DFT results

gaseous Bi(NMe2)2⁺, singlet, cation of: bis(dimethylamido)bismuth; ωB97X-D3(BJ); stockholder (Hirshfeld) charge on Bi: 0.79 e; Hirshfeld group charge per coordinated dimethylamide: 0.11 e
gaseous Bi(SiH3)2⁻, singlet, anion of: bis(silyl)bismuth; ωB97X-D3(BJ); stockholder (Hirshfeld) charge on Bi: -0.42 e; Hirshfeld charge on each silyl ligand: -0.29 e
gaseous Bi(NH2)2⁻, singlet, anion of: diamidobismuth; ωB97X-D3(BJ); stockholder (Hirshfeld) charge on Bi: -0.31 e; Hirshfeld q(NH2) per ligand: -0.35 e
gaseous BiI2⁺, singlet, cation of: bismuth diiodide; ωB97X-D3(BJ); stockholder (Hirshfeld) charge on Bi: 0.73 e; partial charge per I atom (Hirshfeld): 0.13 e